First-principles data

Compound & Symmetry & Functional & Remark & Result \\
\hline
lutetium bismuth sulfide (LuBiS₃) & R3c & r2SCAN meta-GGA & no self-trapped carrier was found & hole self-trapping energy 0.00 eV \\
titanium tin oxide (Ti₄SnO₁₀) & P4₂/mnm & r²SCAN+rVV10 & - & hole self-trapping energy 0.09 eV; single-particle level of the hole polaron measured from the VBM 0.54 eV \\
Al1 Cu1 P2 S6 & R3 & r²SCAN+rVV10 & no self-trapped carrier was found & hole self-trapping energy 0.00 eV \\
two-layer pseudowollastonite (CaSiO₃) & - & r2SCAN meta-GGA & - & hole self-trapping energy 1.049 eV; single-particle level of the hole polaron measured from the VBM 2.72 eV \\
Ga2 Si1 Te1 & I4̄2d & r²SCAN+rVV10 & no self-trapped carrier was found & hole self-trapping energy 0.00 eV \\
Cd2 P2 Se6 & C2/m & r²SCAN+rVV10 & no self-trapped carrier was found & hole self-trapping energy 0.00 eV \\
magnesium mercury cadmium sulfide (Mg₂HgCdS₄) & I4̄2m & r²SCAN+rVV10 & no self-trapped carrier was found & hole self-trapping energy 0.00 eV \\
chalcopyrite AgAlSe₂ & - & r2SCAN meta-GGA & no self-trapped carrier was found & hole self-trapping energy 0.00 eV \\